Computed values

- Mo3Fe (space group Pm-3n), (100) surface: DFT (PBEsol) surface energy 3.27 J/m²
- MgMn4Ge3 (space group Cmmm): r2SCAN meta-GGA net magnetic moment 0.00 μB per atom
- GaTi₃O₆ (space group C2): r²SCAN+U density 4.87 g/cm³, energy above competing phases 94 meV/atom
- NaSr₃Nb₆W₃Te₃O₃₆ (space group P3̄m1): r2SCAN meta-GGA shear modulus 82 GPa, Young's modulus 185 GPa
- BaTi₂Sb₂ (space group I4/mmm), double counting: fixed, bands: pbesol, kelvin: 600: PBEsol+DMFT at 600 K with a fixed double counting, paramagnetic paramagnet's gap by DMFT 0.0 eV, mass enhancement by DMFT 1.60, electronic heat capacity coefficient γ by DMFT, per formula unit 25.9 mJ/(mol K²), paramagnet's largest lasting local moment along one axis by DMFT 0.64 μB, largest instantaneous local moment along one axis by DMFT 1.76 μB
- Ti₆CuGa (space group P6̄m2): r2SCAN meta-GGA largest atomic moment 0.72 μB, magnetisation 0.00 T, size of the spin polarisation at Fermi level 0.00 %, lead of parallel spins over the best other order -8 meV per magnetic atom
- germanium diselenide (GeSe₂) (space group C2/m): r²SCAN+rVV10 volume 27.1 Å³ per atom
- Sr3Ni2O6 (space group R-3c): r²SCAN+U volume 12.7 Å³ per atom
- MgPt7 (space group Fm-3m): r2SCAN meta-GGA bulk modulus 242 GPa
- MnFeNi₂B₂ (space group P4̄2m), double counting: fixed, bands: r2scan, kelvin: 600: r²SCAN+DMFT at 600 K with a fixed double counting magnetic ions' share of the states at the poorer edge of the gap by DMFT, taken as 0 if there is no gap or a wide band sets it 0.00 %
- Au₂SbSe₃ (space group Pbcm): r²SCAN+rVV10 density 7.74 g/cm³, energy above competing phases 20 meV/atom, cohesive energy 3.23 eV/atom
- SrMg3In (space group Pmma): r2SCAN meta-GGA net magnetic moment 0.00 μB per atom